Calculated properties

Compound; Symmetry; Case; Functional; Result
Ca3Pd2; R-3; Hf substituting for Ca (14-fold site), 1 in 18; r2SCAN+SOC; density of electronic states g(E) within roughly 0.4 eV on either side of the Fermi level 0.430 states/eV per atom
YScPt2; Fm-3m; -; SCAN+rVV10; density of electronic states g(E) within roughly 0.4 eV on either side of the Fermi level 0.514 states/eV per atom
Nb2RhCo; P4/mmm; neutral Nb vacancy, 32-atom cell; DFT (PBEsol); density of electronic states g(E) within roughly 0.4 eV on either side of the Fermi level 0.983 states/eV per atom
C54 TiSi2; Fddd; In substituting for Ti, 1 in 12; DFT (PBEsol); density of electronic states g(E) within roughly 0.4 eV on either side of the Fermi level 0.373 states/eV per atom
MnCoPd3Ni3; P4mm; -; AM05; "density of electronic states g(E) within roughly 0.4 eV on either side of the Fermi level 1.218 states/eV per atom; spin polarization around the Fermi energy -50.76 %; max. atomic spin moment m_s 3.496 Bohr magnetons"
Hf6CoP2; P31m; titanium substituting for hafnium (Ti_Hf) (11-fold site), site fraction 1/36; r2SCAN meta-GGA; density of electronic states g(E) within roughly 0.4 eV on either side of the Fermi level 0.660 states/eV per atom
ZrAuGa; P3m1; neutral gold-on-zirconium antisite defect (Au_Zr), 54-atom simulation cell; r2SCAN meta-GGA; density of electronic states g(E) within roughly 0.4 eV on either side of the Fermi level 0.333 states/eV per atom
Zr3N; R-3c; neutral B interstitial, 32-atom cell; HISS; density of electronic states g(E) within roughly 0.4 eV on either side of the Fermi level 0.471 states/eV per atom
MoNi3; P63/mmc; tungsten substituting for molybdenum (W_Mo), site fraction 1/6; r2SCAN meta-GGA; density of electronic states g(E) within roughly 0.4 eV on either side of the Fermi level 0.990 states/eV per atom
TaSn4S7Se3; P3m1; neutral tin-on-selenium antisite defect (Sn_Se) (site 2 of 3), 45-atom simulation cell; rVV10; density of electronic states g(E) within roughly 0.4 eV on either side of the Fermi level 0.282 states/eV per atom
BaIrGe3; I4mm; -; SG4; density of electronic states g(E) within roughly 0.4 eV on either side of the Fermi level 0.385 states/eV per atom
Co5NiS8; I-4m2; neutral cobalt vacancy (V_Co) (6-fold site), 28-atom simulation cell; DFT (PBEsol); density of electronic states g(E) within roughly 0.4 eV on either side of the Fermi level 0.597 states/eV per atom